Calculated properties

When wurtzite AlN with Gd on 16.7% of the cation sites ((0001) film at -1% biaxial strain, one quasi-random Al40Gd8N48 cell) is calculated with GGA-PBEsol (remark: the same calculation in r2SCAN+rVV10 missed its lab check), the thickness-mode electromechanical coupling coefficient kt² is 6.7 %.

When wurtzite AlN with Mg on 4.17% of the cation sites and Hf on 4.17% of the cation sites (stress-free, one quasi-random Al44Mg2Hf2N48 cell) is calculated with HSE06 hybrid DFT (remark: the same calculation in r2SCAN+rVV10 missed its lab check), the thickness-mode electromechanical coupling coefficient kt² is 9.3 %.

We ran r2SCAN meta-GGA on (Ca, Zr)-codoped w-GaN with Ca on 8.33% and Zr on 8.33% of cation sites ((0001) film, equibiaxial strain +2%, one SQS realization, cell contents Ga<sub>40</sub>Ca<sub>4</sub>Zr<sub>4</sub>N<sub>48</sub>) (remark: not checked against measurements) and found that its thickness-mode electromechanical coupling coefficient kt² is 6.4 %.

When wurtzite ZnO with 4.17% uncompensated vacancies on the oxygen sublattice (variable-cell relaxation to zero stress, Zn<sub>48</sub>O<sub>46</sub> supercell) is calculated with r2SCAN meta-GGA (remark: not checked against measurements), the thickness-mode electromechanical coupling coefficient kt² is 7.3 %.

We ran DFT-LDA on (Mg, Sn)-codoped w-GaN with Mg on 8.33% and Sn on 8.33% of cation sites (σ = 0, single SQS configuration, Ga<sub>40</sub>Mg<sub>4</sub>Sn<sub>4</sub>N<sub>48</sub>) (remark: not checked against measurements) and found that its thickness-mode electromechanical coupling coefficient kt² is 2.8 %.

When wurtzite GaN ((0001) film at -2% biaxial strain) is calculated with r2SCAN+rVV10 (remark: not checked against measurements), the thickness-mode electromechanical coupling coefficient kt² is 0.8 %.

When wurtzite GaN with B on 16.7% of the cation sites ((0001) film at -3% biaxial strain, one quasi-random Ga40B8N48 cell) is calculated with r2SCAN meta-GGA (remark: not checked against measurements), the thickness-mode electromechanical coupling coefficient kt² is 0.2 %.

We ran GGA-PBEsol on wz-GaN with a cation-site Lu concentration of 33.3% (σ = 0, single SQS configuration, Ga<sub>32</sub>Lu<sub>16</sub>N<sub>48</sub>) (remark: not checked against measurements) and found that its thickness-mode electromechanical coupling coefficient kt² is 10.3 %.

When wz-AlN with a cation-site Y concentration of 33.3% ((0001) film, equibiaxial strain -2%, one SQS realization, cell contents Al<sub>32</sub>Y<sub>16</sub>N<sub>48</sub>) is calculated with r2SCAN meta-GGA (remark: the same calculation in r2SCAN+rVV10 missed its lab check), the thickness-mode electromechanical coupling coefficient kt² is 8.0 %.

We ran r2SCAN+rVV10 on wz-AlN with a cation-site Sc concentration of 41.7% ((0001) film, equibiaxial strain +3%, one SQS realization, cell contents Al<sub>28</sub>Sc<sub>20</sub>N<sub>48</sub>) (remark: this method missed its lab check; functionals disagree widely) and found that its thickness-mode electromechanical coupling coefficient kt² is 51.3 %.

We ran GGA-PBEsol on wz-Al<sub>0.67</sub>Sc<sub>0.33</sub>N with a cation-site La concentration of 8.33% ((0001) film, equibiaxial strain +3%, one SQS realization, cell contents Al<sub>28</sub>Sc<sub>16</sub>La<sub>4</sub>N<sub>48</sub>) (remark: the same calculation in r2SCAN+rVV10 missed its lab check) and found that its thickness-mode electromechanical coupling coefficient kt² is 31.5 %.

We ran GGA-PBEsol on phosphorus-substituted AlN in the wurtzite structure at an anion-site concentration of 2.08% (variable-cell relaxation to zero stress, Al<sub>48</sub>PN<sub>47</sub> supercell) (remark: the same calculation in r2SCAN+rVV10 missed its lab check) and found that its thickness-mode electromechanical coupling coefficient kt² is 7.5 %.

When wurtzite ZnO with Li on 16.7% of the cation sites and Sc on 16.7% of the cation sites (stress-free, one quasi-random Zn32Li8Sc8O48 cell) is calculated with r2SCAN meta-GGA (remark: not checked against measurements), the thickness-mode electromechanical coupling coefficient kt² is 25.8 %.

When wz-Al<sub>0.67</sub>Sc<sub>0.33</sub>N with a cation-site Ga concentration of 16.7% ((0001) film, equibiaxial strain -3%, one SQS realization, cell contents Al<sub>24</sub>Sc<sub>16</sub>Ga<sub>8</sub>N<sub>48</sub>) is calculated with DFT-LDA (remark: the same calculation in r2SCAN+rVV10 missed its lab check), the thickness-mode electromechanical coupling coefficient kt² is 6.5 %.

We ran r2SCAN meta-GGA on wz-GaN with a cation-site Sc concentration of 8.33% ((0001) film, equibiaxial strain -2%, one SQS realization, cell contents Ga<sub>44</sub>Sc<sub>4</sub>N<sub>48</sub>) (remark: not checked against measurements) and found that its thickness-mode electromechanical coupling coefficient kt² is 0.9 %.

When wurtzite AlN with 18.8% Be on the cation sublattice compensated by V_N on 6.25% of N sites (σ = 0, single SQS configuration, Al<sub>39</sub>Be<sub>9</sub>N<sub>45</sub>) is calculated with r2SCAN meta-GGA (remark: the same calculation in r2SCAN+rVV10 missed its lab check), the thickness-mode electromechanical coupling coefficient kt² is 6.4 %.

When (Zn, Ti)-codoped w-AlN with Zn on 8.33% and Ti on 8.33% of cation sites ((0001) film, equibiaxial strain -1%, one SQS realization, cell contents Al<sub>40</sub>Zn<sub>4</sub>Ti<sub>4</sub>N<sub>48</sub>) is calculated with r2SCAN+rVV10 (remark: this method missed its lab check), the thickness-mode electromechanical coupling coefficient kt² is 6.1 %.

When (Mg, Si)-codoped w-Al<sub>0.75</sub>Sc<sub>0.25</sub>N with Mg on 4.17% and Si on 4.17% of cation sites (σ = 0, single SQS configuration, Al<sub>32</sub>Sc<sub>12</sub>Si<sub>2</sub>Mg<sub>2</sub>N<sub>48</sub>) is calculated with r2SCAN meta-GGA (remark: the same calculation in r2SCAN+rVV10 missed its lab check), the thickness-mode electromechanical coupling coefficient kt² is 15.2 %.

When (Mg, Zr)-codoped w-AlN with Mg on 8.33% and Zr on 8.33% of cation sites (σ = 0, single SQS configuration, Al<sub>40</sub>Mg<sub>4</sub>Zr<sub>4</sub>N<sub>48</sub>) is calculated with DFT-LDA (remark: the same calculation in r2SCAN+rVV10 missed its lab check), the thickness-mode electromechanical coupling coefficient kt² is 12.9 %.

We ran DFT-LDA on wurtzite AlN with 18.8% Mg on the cation sublattice compensated by V_N on 6.25% of N sites (σ = 0, single SQS configuration, Al<sub>39</sub>Mg<sub>9</sub>N<sub>45</sub>) (remark: the same calculation in r2SCAN+rVV10 missed its lab check) and found that its thickness-mode electromechanical coupling coefficient kt² is 16.1 %.

We ran GGA-PBEsol on wz-ZnO with a cation-site Mg concentration of 41.7% (σ = 0, single SQS configuration, Zn<sub>28</sub>Mg<sub>20</sub>O<sub>48</sub>) (remark: not checked against measurements) and found that its thickness-mode electromechanical coupling coefficient kt² is 12.7 %.

When GaN (wurtzite), O content 6.25% of anion sites, compensating cation vacancies 2.08% of cation sites (variable-cell relaxation to zero stress, Ga<sub>47</sub>N<sub>45</sub>O<sub>3</sub> supercell) is calculated with r2SCAN meta-GGA (remark: not checked against measurements), the thickness-mode electromechanical coupling coefficient kt² is 1.4 %.

When Zn<sub>0.67</sub>Mg<sub>0.33</sub>O (wurtzite), In content 8.33% of cation sites, compensating cation vacancies 4.17% of cation sites (σ = 0, single SQS configuration, Zn<sub>26</sub>Mg<sub>16</sub>In<sub>4</sub>O<sub>48</sub>) is calculated with GGA-PBEsol (remark: not checked against measurements), the thickness-mode electromechanical coupling coefficient kt² is 32.9 %.

When wz-AlN with a cation-site Sc concentration of 8.33% ((0001) film, equibiaxial strain -2%, one SQS realization, cell contents Al<sub>44</sub>Sc<sub>4</sub>N<sub>48</sub>) is calculated with r2SCAN+rVV10 (remark: this method missed its lab check), the thickness-mode electromechanical coupling coefficient kt² is 5.0 %.